Within r2SCAN, Pb<sub>2</sub>AgMgLa<sub>4</sub> (P4/mmm) (periodic 1/1 multilayer) is found to have a density of 7.419 g/cm³, an average nearest-neighbor distance of 3.408 angstrom, a unit-cell parameter a of 5.557 angstrom, a unit-cell edge length c of 7.989 angstrom, a mean Ag–neighbor distance (8 nearest neighbors) of 3.394 angstrom and a mean Mg–neighbor distance (8 nearest neighbors) of 3.450 angstrom.
Within PBEsol, RuNb<sub>5</sub>SiGe (Pmm2) (periodic 1/1 multilayer) is found to have a ΔE<sub>f</sub> of -0.47 eV/atom.
Within rev-vdW-DF2, TaS2 (R-3m) is found to have an average DOS within approximately ±0.4 eV of the Fermi level of 0.460 states/eV per atom.
Within PBEsol, Zn<sub>2</sub>YLaAs<sub>2</sub>O<sub>2</sub> (P2<sub>1</sub>/m) (periodic 2/2 multilayer) is found to have an energy at which optical absorption first reaches 10 per micrometre of 2.117 eV, an optical reflectivity at a wavelength of 589 nm of 39.85 %, a refractive index at 589 nm of 4.378, an extinction coefficient at 589 nm of 0.440, a refractive index at 193 nm of 1.361 and an extinction coefficient at 193 nm of 1.946.
Within PBEsol, PdCoGe<sub>2</sub> (P2<sub>1</sub>/c) (periodic 2/2 multilayer) is found to have a calculated band gap of 0.00 eV.
RuN2 (Pnnm) was studied in mBEEF, where its average volume per atom equals 8.9 Å³ per atom.
Within PET-MAD-S 1.6 (machine-learned potential), AgHfZrPd (P4mm) is found to have a polycrystalline shear modulus in the Voigt-Reuss-Hill approximation of 46.59 GPa, a Young's modulus (Voigt–Reuss–Hill average) of 122.7 GPa, a second-order elastic constant C<sub>11</sub> of 147.5 GPa, a second-order elastic constant C<sub>12</sub> of 101.7 GPa, a second-order elastic constant C<sub>13</sub> of 91.78 GPa and a second-order elastic constant C<sub>33</sub> of 138.3 GPa.
Within HSE03, Zr<sub>2</sub>Mg (R-3m) is found to have a calculated band gap of 0.00 eV.